Computed values

formula & space group & system & functional & remark & highest phonon wavenumber at q = 0 (without LO–TO splitting) [1/cm] \\
\hline
ordered Cd₀.₅Zn₀.₅Se₀.₅Te₀.₅ & P3m1 & biaxial ε_∥ = +0.5%, (0001) plane & Stillinger-Weber (force field) & without LO-TO splitting & 299 \\